Computed values

crystal  symmetry  case  experimental value  functional  remark  electron affinity [eV]
monoclinic AgGaTeSe  No. 9  (11-1) slab, top layer Ag, then Se, from the bulk band edges  -  HSE06  -  4.33
Ag2ZnFeF7  Imma  (010) surface, ending in half a plane of F over half a plane of AgZn, half a plane of F and 2 F, from the bulk band edges  -  r2SCAN+U  -  4.77
Ba2ZnTeO6  R-3m  (10-11) surface, ending in half a plane of Te over ZnO2, from the bulk band edges  -  HSE06  -  2.39
monoclinic BaGeSiS4  No. 11  (001) slab, top layer 2 S, then BaGeSi, from the bulk band edges  -  r2SCAN+rVV10  -  2.88
tetragonal Sr3SiO5  No. 140  (100) slab, top layer Sr, then 2 O, from the bulk band edges  -  r²SCAN  The ionisation energy lies outside the usual range, so it may be wrong  -2.90
rhombohedral KErTe2  No. 166  (0001) slab, top layer a half-occupied layer of K, then Te, from the bulk band edges  -  r2SCAN+rVV10  4f levels left out  0.29
orthorhombic PbZrF6  No. 67  (001) slab, top layer Pb, then 4 F, from the bulk band edges  -  r²SCAN  -  0.66
orthorhombic Ba5Fe4S11  No. 31  (100) slab, top layer S, then Ba and BaS, from the bulk band edges  -  r2SCAN+rVV10  -  3.24
CuNbF6  Fm-3m  (110) surface, ending in 2 F over CuNbF2, from the bulk band edges  -  r²SCAN  -  4.41
Ba2Mn2Sb2O  P63/mmc  (0001) surface, ending in Mn over Sb, from the bulk band edges  -  HSE06  -  3.54
C14H13AgBF4N5  P-1  (001) surface, ending in H (out of CH) over H (out of AgH), Ag (out of AgH), C (out of CH) and C, from the bulk band edges  -  r2SCAN+rVV10  -  2.97
tetragonal Tl3BiCl6  No. 84  (101) slab, top layer a half-occupied layer of Tl, then Cl and Tl, from the bulk band edges  -  HSE06  -  3.19
triclinic Cu2InAlSe3S  No. 1  (100) slab, top layer Cu, then Se, from the bulk band edges  -  HSE06  -  4.31
monoclinic HfSe2S  No. 11  (001) slab, top layer 2 Se, then Hf, from the bulk band edges  -  HSE06  -  4.97
rhombohedral SrCaF4  No. 166  (01-15) slab, top layer F, then Ca, from the bulk band edges  -  HSE06  -  -0.26
monoclinic AgInTeS  No. 9  (110) slab, top layer Ag, then Te, from the bulk band edges  -  HSE06  -  4.61
SrV2O6  Pnma  (001) surface, ending in O over O and VO, from the bulk band edges  -  r²SCAN  -  4.44
tetragonal Al2SbAs  No. 122  (101) slab, top layer a half-occupied layer of Sb, then Al, from the bulk band edges  -  r2SCAN+rVV10  -  3.57
c-ZrO2  -  (111) slab, top layer O, then Zr, from the bulk band edges  ZrO2 (phase not stated): electron affinity 2.07 eV  HSE06  -  2.84
orthorhombic HfZrO4  No. 65  (100) slab, top layer O, then HfZrO2, from the bulk band edges  -  HSE06  -  3.18
cubic TaRuAs  No. 216  (100) slab, top layer a half-occupied layer of Ru, then TaAs, from the bulk band edges  -  HSE06  -  3.15
rhombohedral Na2Sn(OH)6  No. 148  (01-12) slab, top layer H, then O and Na, from the bulk band edges  -  HSE06  -  1.54
Sr2ZnWO6  I4/m  (100) surface, ending in O over O, from the bulk band edges  -  HSE06  -  2.79
cristobalite-type BAsO4  -  (100) slab, top layer O, then O, from the bulk band edges  -  HSE06  -  4.43
La2MgIrO6  P21/c  (010) surface, ending in half a plane of O over half a plane of O, La, O, MgIr, O, La and 2 O, from the bulk band edges  -  HSE06  -  3.52
half-Heusler HfRhSb  -  (111) slab, top layer Sb, then Rh, from the bulk band edges  -  r²SCAN  -  3.66
monoclinic C6H18N2O6S2Zn  No. 15  (110) slab, top layer H, then C, O (out of HO), H (out of HO), Zn and S, from the bulk band edges  -  HSE06  -  0.67
Ge2SiO6  C2/c  (110) surface, ending in O over Ge, from the bulk band edges  -  HSE06  -  3.21
trigonal Sr3Se2S  No. 164  (10-12) slab, top layer Sr3Se2S, then Sr3Se2S, from the bulk band edges  -  r2SCAN+rVV10  -  2.15
orthorhombic InBF4  No. 62  (001) slab, top layer F, then F and In, from the bulk band edges  -  r²SCAN  -  2.50
orthorhombic Sr2GeSe2S2  No. 40  (110) slab, top layer Se, then S, from the bulk band edges  -  HSE06  -  3.59
AgInMo2O8  P-3m1  (10-11) surface, ending in half a plane of Ag over O, from the bulk band edges  -  r²SCAN  -  3.99